Simulation summary

Within r²SCAN, CaV$_{6}$O$_{16}$ [Pm] (temperature: 300) is found to have a r2SCAN-BTE phonon thermal conductivity at 300 K, maximised over all directions of 6.80 W/m·K, a Tr(κ$_{L}$)/3 of the isotopically pure material at 300 K (BTE, r2SCAN functional) of 3.24 W/m·K, a Γ$_{4ph}$/Γ$_{total}$ of heat-carrying phonons at 300 K (r2SCAN, BTE) of 12.2 %, a phonon MFP at 50% of cumulative κ$_{L}$ at 300 K from the Boltzmann transport equation with r2SCAN of 11.7 nm, a κ$_{L}$ along a at 300 K (BTE, r2SCAN) of 1.33 W/m·K and a κ$_{lat}$,b (300 K, BTE, r2SCAN) of 6.80 W/m·K.

PtHfO$_{4}$ [Cmmm] (temperature: 300) was studied in Boltzmann equation in PET-MAD, on a structure that the potential relaxed and DFT didn't, where its off-diagonal share of the lattice thermal conductivity at 300 K in an MLIP-based BTE calculation equals 0.30 %, its Γ$_{4ph}$/Γ$_{total}$ of heat-carrying modes (300 K, BTE, ML potential) equals 4.6 %, its thermal-conductivity-weighted median phonon mean free path at 300 K from the BTE with a machine-learning interatomic potential equals 105.8 nm, its κ$_{ph}$(300 K) along a from Boltzmann transport with a machine-learned force field equals 35.70 W/m·K, its lattice thermal conductivity along the b axis at 300 K from the Boltzmann transport equation with a machine-learning potential equals 26.87 W/m·K and its lattice contribution to the c-axis thermal conductivity at 300 K from Boltzmann transport theory with a machine learning potential (MLP) equals 64.54 W/m·K.

Within r2SCAN+rVV10, BaPbV$_{2}$O$_{7}$ [P2$_{1}$] is found to have a shear modulus of 23 GPa and an elastic modulus (E) of 61 GPa.

Within GGA-PBEsol, the (331) surface plane of fluorite-type CuAl$_{2}$ [Fm$\bar{3}$m] is found to have an E$_{surf}$ of 1.5 J m-2.